Calculated properties

4H-SiC (P63mc), C on Si's site next to O on C's site, 4H polytype, charge +1, spin 1/2, on the hexagonal site of C and the quasi-cubic site of Si, about Cs symmetry, nucleus: Si with 4 C at 1.88 to 1.93 Å, 3.04 Å from the atom with the most spin, mean of 2 alike by DD-PBE0 on HSE06 geometries (remark: the isotropic part lacks core polarization) → A_iso(²⁹Si) -24.5 MHz, ²⁹Si dipolar hyperfine coupling T (A∥ = a_iso + 2T) -2.05 MHz
zinc-blende SiGe (F-43m), Ga on Si's site next to a vacancy of Si, an ordered alloy, charge 0, spin 1/2, about C1 symmetry, nucleus: Si with 4 Ge at 2.39 to 2.42 Å, 6.0 Å from the atom with the most spin by DD-PBE0 on HSE06 geometries (remark: the isotropic part lacks core polarization) → A_iso(²⁹Si) -11.7 MHz, ²⁹Si dipolar hyperfine coupling T (A∥ = a_iso + 2T) -3.50 MHz
hafnon (hafnium silicate), complex of a F-for-O substitution and a Ti-for-Hf substitution, charge -1, spin 1, about Cs symmetry, nucleus: Si with 4 O at 1.61 to 1.64 Å, 3.61 Å from the atom with the most spin by r2SCAN on HSE06 geometries (remark: the isotropic part lacks core polarization) → A_iso(²⁹Si) -3.26 MHz, ²⁹Si dipolar hyperfine coupling T (A∥ = a_iso + 2T) -0.29 MHz
diamond cubic Si (Fd-3m), In on Si's site next to interstitial Cr, charge +1, spin 2, about Cs symmetry, nucleus: Si with 3 Si at 2.34 to 2.36 Å, 1 In at 2.67 Å and 1 Cr at 2.71 Å, 2.71 Å from the atom with the most spin, mean of 2 alike by PBEsol on HSE06 geometries (remark: the isotropic part lacks core polarization) → A_iso(²⁹Si) 5.25 MHz, ²⁹Si dipolar hyperfine coupling T (A∥ = a_iso + 2T) 2.22 MHz
β-silicon nitride (P6_3/m, No. 176), Re-for-Si substitution, charge +1, spin 1, about Cs symmetry, nucleus: Si with 4 N at 1.73 to 1.76 Å, 3.25 Å from the atom with the most spin, mean of 2 alike by DD-PBE0 on HSE06 geometries (remark: the isotropic part lacks core polarization) → A_iso(²⁹Si) -14.9 MHz, ²⁹Si dipolar hyperfine coupling T (A∥ = a_iso + 2T) -1.37 MHz
ZrSiO4 (I41/amd), P on Si's site next to a vacancy of Zr, charge 0, spin 1/2, about C1 symmetry, nucleus: Si with 4 O at 1.63 Å, 3.46 Å from the atom with the most spin by r2SCAN on HSE06 geometries (remark: this charge is never the stable one; the isotropic part lacks core polarization) → A_iso(²⁹Si) 1.58 MHz, ²⁹Si dipolar hyperfine coupling T (A∥ = a_iso + 2T) -0.37 MHz
low quartz (silica), Re-for-Si substitution, charge +2, spin 1/2, about C2 symmetry, nucleus: Si with 4 O at 1.58 to 1.73 Å, 3.28 Å from the atom with the most spin, mean of 2 alike by hybrid DFT (HSE06) (remark: the isotropic part lacks core polarization) → A_iso(²⁹Si) -4.70 MHz, ²⁹Si dipolar hyperfine coupling T (A∥ = a_iso + 2T) -1.01 MHz